Simulation summary

Pd6PH2 (space group P2_1/m)
functional: r2SCAN meta-GGA
formation energy per atom: -0.25 eV per atom

hafnium(II) oxide (space group P-62m), temperature: 300
functional: Boltzmann equation in PET-MAD, on a structure that the potential relaxed and DFT didn't
remark: without scattering by electrons
b-axis lattice thermal conductivity at 300 K (machine-learned interatomic potential, phonon BTE): 39.22 W/m·K
c-axis κ_lat at 300 K from Boltzmann transport with a machine-learned force field: 50.03 W/m·K